Computed values

According to PBEsol+U, ordered Mg0.5Zn0.5Se0.5Te0.5 [Pmm2, orthorhombic] ((001) biaxial strain, ε = +1.5%) has an energy relative to the unstrained cell of 1.849 meV/atom and a mean in-plane stress, positive in tension of 0.755 GPa.